First-principles data

PtTe2 in #164, Sn substituting for Te (Sn_{Te}), 1 in every 18 substituted by PET-OMat-S (machine-learned potential) -> substitution energy -0.1 eV
BaZrAs2O8 in #147, Sn substituting for As (Sn_{As}), 1 in every 6 substituted by r²SCAN+D3(BJ) -> substitution energy 2.3 eV
TiPdTe4 in #164, Pt substituting for Pd (Pt_{Pd}), 1 in every 4 substituted by PET-OMat-S (machine-learned potential) (remark: doubtful: it includes the strain energy of another functional's geometry) -> substitution energy -0.3 eV
Sr3Sc4O9 in #146, Cd substituting for Sc (Cd_{Sc}) (site 2 of 4), 1 in every 8 substituted by PBEsol -> substitution energy 7.8 eV
4H(b)-TaSe2, Fe substituting for Ta (Fe_{Ta}) (site 2 of 2), 1 in every 12 substituted by r2SCAN (remark: doubtful: it includes the strain energy of another functional's geometry) -> substitution energy 2.2 eV
La2Rh3PdSn2 in #156, Al substituting for Sn (Al_{Sn}) (next to 3 Pd and 3 Rh), 1 in every 8 substituted by r2SCAN -> substitution energy -0.1 eV
cubic Nb3Sn, Sr substituting for Nb (Sr_{Nb}), 1 in every 24 substituted by AM05 (remark: doubtful: it includes the strain energy of another functional's geometry) -> substitution energy 3.0 eV
CdZnS2 in Cm, Bi substituting for Cd (site 1 of 2), 1 in 8 by LDA (remark: doubtful: it includes the strain energy of another functional's geometry) -> substitution energy 2.4 eV
TiVAl2 in P4/mmm, Hf substituting for Ti, 1 in 9 by MACE-MPA-0 (machine-learned potential) -> substitution energy 0.3 eV
2H-YCuO2 in #194, Ce substituting for Y (Ce_{Y}), 1 in every 8 substituted by r2SCAN (remark: doubtful: it includes the strain energy of another functional's geometry) -> substitution energy 1.1 eV
BaPtCu in P-6m2, Sr substituting for Ba, 1 in 8 by HSE06 -> substitution energy 0.0 eV
CdZn3Se4 in #38, Te substituting for Se (Te_{Se}) (next to 2 Cd and 2 Zn), 1 in every 16 substituted by LDA (remark: doubtful: it includes the strain energy of another functional's geometry) -> substitution energy 0.8 eV
InGa6As7 in #119, Sb substituting for As (Sb_{As}) (site 4 of 4), 1 in every 35 substituted by PBEsol -> substitution energy 0.6 eV
FrAt in Pm-3m, I substituting for At, 1 in 16 by PBEsol -> substitution energy -0.3 eV
infinite-layer CaCuO2, Nb substituting for Ca (Nb_{Ca}), 1 in every 8 substituted by PBEsol (remark: doubtful) -> substitution energy 0.3 eV
PtPd9Sn2 in #123, Pb substituting for Sn (Pb_{Sn}), 1 in every 8 substituted by r2SCAN -> substitution energy 0.8 eV
La2Pt3InGa4 in C222, Pb substituting for Ga (site 1 of 3), 1 in 12 by r2SCAN -> substitution energy 1.2 eV
FePtNi2 in #123, Pd substituting for Ni (Pd_{Ni}), 1 in every 16 substituted by PET-OMat-S (machine-learned potential) -> substitution energy 0.2 eV
M-type LuTaO4 in #15, Y substituting for Lu (Y_{Lu}), 1 in every 4 substituted by PET-OMat-S (machine-learned potential) -> substitution energy 0.1 eV
NaCuZrS3 in #63, Ag substituting for Cu (Ag_{Cu}), 1 in every 6 substituted by PBEsol -> substitution energy 0.9 eV
Zr3Pt5 in #123, Y substituting for Zr (Y_{Zr}) (14-fold site), 1 in every 12 substituted by r2SCAN (remark: doubtful) -> substitution energy 0.1 eV
La5InTe4 in #87, Se substituting for Te (Se_{Te}), 1 in every 16 substituted by r2SCAN -> substitution energy -0.6 eV
SnS2 in I41/amd, Na substituting for Sn, 1 in 8 by PBEsol -> substitution energy 1.5 eV
auricupride (AuCu3), Co substituting for Au (Co_{Au}), 1 in every 8 substituted by r2SCAN -> substitution energy 0.7 eV
CrTi2Ge2 in #127, W substituting for Ti (W_{Ti}), 1 in every 12 substituted by r2SCAN -> substitution energy 2.0 eV
HfTiSe3Te in #156, Sb substituting for Te (Sb_{Te}), 1 in every 4 substituted by r²SCAN+D3(BJ) -> substitution energy 1.4 eV
In5AlN5As in #156, Si substituting for Al (Si_{Al}), 1 in every 4 substituted by MACE-MPA-0 (machine-learned potential) -> substitution energy 0.6 eV
Sr3SiO5 in #130, Bi substituting for Sr (Bi_{Sr}) (6-fold site), 1 in every 12 substituted by PBEsol+D3(BJ) (remark: doubtful: it includes the strain energy of another functional's geometry) -> substitution energy 5.6 eV
Ga2Al4N3As3 in #156, Te substituting for As (Te_{As}) (next to 1 Al and 3 Ga), 1 in every 9 substituted by r2SCAN -> substitution energy 1.6 eV
TaWMo14 in P4/mmm, Hf substituting for Mo (site 3 of 5), 1 in 28 by r²SCAN+SOC (remark: doubtful: it includes the strain energy of another functional's geometry) -> substitution energy -0.4 eV
InGaAsSb in #17, Te substituting for Sb (Te_{Sb}), 1 in every 8 substituted by SevenNet-0 (machine-learned potential) -> substitution energy -0.3 eV
ScTiNi4Al2 in P4/mmm, Si substituting for Al (14-fold site), 1 in 8 by PBEsol -> substitution energy -0.2 eV